Calculations on a free-standing (112) slab of tetragonal (P42/nmc) Hf₀.₅Zr₀.₅O₂ with 8 cation layers (3.6 × 3.6 × 5.2 Å cell setting, Hf/Zr ordered in alternate layers, substitutional NH on 3 O site(s) per 37 Å² of each surface) with r2SCAN+rVV10 (remark: not checked against measurements; sensitive to the arrangement of H) yield a magnitude of the difference between its faces' vacuum levels of 0.00 eV.

Calculations on a free-standing (010) slab of antipolar orthorhombic (Pbca) ZrO₂ with 6 cation layers (hkl in the 10.1 × 5.3 × 5.1 Å cell setting, NH-for-O substitution at 2 per 51 Å² on each face) with r2SCAN+rVV10 (remark: not checked against measurements; sensitive to the arrangement of H) yield a magnitude of the difference between its faces' vacuum levels of 0.00 eV and a change in ionisation energy from the bare film (from the bulk band edge, mean of both faces) of -1.48 eV.

With r2SCAN+rVV10, we obtain for a free-standing (001) film of 6 cation layers cut from monoclinic (P21/c) HfO2 (with 2 H2O taken up on each face per 26 Å² cell) (remark: not checked against measurements; sensitive to the arrangement of H) a magnitude of the difference between its faces' vacuum levels of 0.01 eV and a change in ionisation energy from the bare film (from the bulk band edge, mean of both faces) of -1.50 eV.